First-principles data

[HSE06 on r2SCAN geometries] gallium zinc oxide (amorphous, 1 Ga per 1 Zn), O atom (bonded to 1 Ga and 2 Zn; 3.14 Å from the defect) at an O vacancy (charge 0; the missing O was bonded to 1 Ga and 3 Zn; nearest metals Zn at 1.6 Å, Zn at 1.6 Å, Zn at 1.9 Å, Ga at 2.2 Å and Ga at 3.2 Å) (remark: such values missed their lab check; a learned potential made the glass): ¹⁷O quadrupole coupling constant (C_Q) = 5.42 MHz
[HISS] O vacancy with added 2 H near the interface of Hf0.5Zr0.5O2/SiO2 on Si(001), 0.1 Angstrom into the amorphous Hf0.5Zr0.5O2 layer from interface 2, the first SiO2–Hf0.5Zr0.5O2 interface (remark: one site in one model; the defect moves or rebonds away from this site; includes a wider rearrangement of the stack; a lower state of another sort isn't counted; a lower structure may be missing; not checked against measurements): total binding energy with respect to 2 isolated H atoms (positive = stable), with the charge state held at +2 = 4.59 eV, binding energy vs. 2 free H atoms (bound if > 0), Fermi energy at the valence-band maximum of Si = 4.59 eV, E_bind (positive = bound) referenced to 2 H atoms in vacuum, EF = (E_VBM + E_CBM)/2 of Si = 5.20 eV
[optB86b-vdW] bilayer of ZrSSe (S-Zr-Se from the bottom) on ZrSSe (Se-Zr-S from the bottom) in AcB CaB stacking, registry given bottom first, anions in caps (remark: not checked against measurements): VBM relative to the vacuum level above = -5.956 eV, conduction band minimum relative to the top vacuum level = -5.363 eV
[r2SCAN-D4//ωB97X-D3(BJ)] gaseous MoCl3(NCMe), name: (acetonitrile)trichloromolybdenum (remark: not checked against measurements): VDE (rearranged anion) = 2.86 eV
[r2SCAN] amorphous 2:1:1 indium-gallium-zinc oxide, O atom (bonded to 1 In, 1 Ga and 1 Zn; 3.95 Å from the defect) at interstitial H (charge +1; as a hydroxyl; nearest metals Ga at 2.3 Å, In at 2.6 Å, In at 2.8 Å, Ga at 3.1 Å and In at 3.2 Å) (remark: such values missed their lab check; a learned potential made the glass; includes a lasting rearrangement of the glass): ¹⁷O quadrupole coupling constant (C_Q) = 5.89 MHz, electric field gradient asymmetry parameter = 0.07
[HSE06] 4H-silicon carbide, (Ti_{Si} + Cl_{C}) complex, 4H polytype, charge +2, spin 1/2, on the quasi-cubic site of C and the quasi-cubic site of Si, about Cs symmetry, nucleus: Si with 3 C at 1.82 to 1.83 Å and 1 Cl at 2.28 Å, 3.9 Å from the atom with the most spin, mean of 2 alike (remark: the isotropic part lacks core polarization): weakest principal silicon-29 hyperfine coupling = -6.16 MHz, ²⁹Si principal hyperfine coupling constant (intermediate in magnitude) = -6.28 MHz, silicon-29 hyperfine interaction along the principal axis of strongest coupling = -8.89 MHz
[binary-encounter-Bethe (BEB) theory on Hartree-Fock orbitals with an ωB97M-V threshold] gaseous SiPh(OMe), name: methoxo(phenyl)silicon (remark: this method missed its lab check): peak electron-impact total ionization cross section (TICS) = 20.2 Å²
[r2SCAN] Ta2N (ditantalum nitride) [P-31m, #162], K diffusing by the vacancy mechanism, substitutional on the Ta site, paired with V_Ta: Q_Bader(K), lowest-energy state = 0.60 e, local magnetic moment on K in the most stable configuration = 0 μ_B, ΔV_rel (ground state) = -0.4 Å³, minimum K-N distance in the ground state = 2.64 Å, minimum K-Ta distance in the ground state = 2.76 Å
[r2SCAN on HSE06 geometries] monoclinic zirconium dioxide [P21/c, #14], Ta_{Zr}, charge 0, spin 1/2, about C1 symmetry, nucleus: O with 1 Ta at 2.15 Å and 3 Zr at 2.18 to 2.29 Å, 2.15 Å from the atom with the most spin (remark: in a test radical the isotropic part was over 25% off the all-electron value): isotropic ¹⁷O HFCC = -1.99 MHz, ¹⁷O anisotropic hfi parameter (A∥ − a)/2 = -3.85 MHz
[LAK on r2SCAN geometries] amorphous 5:1:3 indium-gallium-zinc oxide, Ga atom (bonded to 4 O at 1.81 to 1.89 Å) (the higher in coupling of 2 such), quenched structure 5, no defects (remark: such values missed their lab check; a learned potential made the glass): gallium-71 quadrupolar coupling C_Q = -9.9 MHz
[LAK on r2SCAN geometries] glassy In2O3, In atom (bonded to 6 O at 2.12 to 2.37 Å), quenched structure 6, no defects (remark: such values missed their lab check, which had only other elements; a learned potential made the glass; the sign means little, as η is near 1): ¹¹⁵In quadrupolar coupling constant C_Q = -109 MHz
[PBEsol] Hf0.5Zr0.5O2:Ce (Pca2₁, Ce on 12.5% of cation sites), biaxially strained (+2%) (111) film, single Hf14Zr14Ce4O64 SQS, coherent polarization reversal by exchange of the polar and nonpolar spacer layers (remark: not checked against measurements): ΔE between final and initial polarization states, E_final − E_initial, with dopants kept on their original sites = 5.3 meV per formula unit, ½ΔP on switching, c-axis component = 43.8 μC/cm²
[G0W0@ωB97X-D3(BJ)//ωB97X-D3(BJ)] gaseous CH3Cl, name: chloromethane (remark: not checked against measurements): IE of occupied level 4, numbered from the top with degenerate levels merged = 22.3 eV, IE of occupied level 5, numbered from the top with degenerate levels merged = 26.8 eV
[r2SCAN] Zn at the Σ13 (431)[-111] symmetric tilt grain boundary in bcc Mo, 0.99 solute atoms per nm² (remark: this method missed its lab check): minimum segregation energy over all sites, relative to the most stable bulk Mo site (negative if bound) = -0.43 eV
[r2SCAN-D4//ωB97X-D3(BJ)] reactant complex (RC) for Al(N(CH3)2)3 + H → Al(CH3NCH2)(N(CH3)2)2 + H2, a gas-phase abstraction, total electron spin 1/2 (remark: not checked against measurements): enthalpy relative to the separated reactants at 298 K = -135.0 kJ mol⁻¹
[r2SCAN] HfZrO4 (HZO) [Pc, #7], (Ti_{Hf} + Sc_{Hf}) complex, polar orthorhombic phase, Hf and Zr in alternate (001) planes, charge -1, atom: Sc with 7 O at 2.05 to 2.34 Å, part of the defect: ground-state Bader charge of Sc = 2.12 e